First-principles data

According to ωB97M-V//ωB97X-D3(BJ), the gas-phase dissociation AlCl⁺ → Al⁺ + Cl (remark: not checked against measurements) has an energy of dissociation at 0 K of 1.67 eV. At the ωB97M-V//ωB97X-D3(BJ) level, the gas-phase reaction SnH3(SH)⁻ → SnH3⁻ + SH (remark: not checked against measurements) shows an energy of dissociation at 0 K of 1.52 eV. According to ωB97M-V//ωB97X-D3(BJ), the gas-phase reaction RuFCl3⁻ → RuCl3⁻ + F (remark: not checked against measurements) has an energy of dissociation at 0 K of 3.77 eV. According to ωB97M-V//ωB97X-D3(BJ), the gas-phase dissociation GeMe2(OMe)⁺ → GeMe2⁺ + OCH3 (remark: not checked against measurements) has an energy of dissociation at 0 K of 4.11 eV.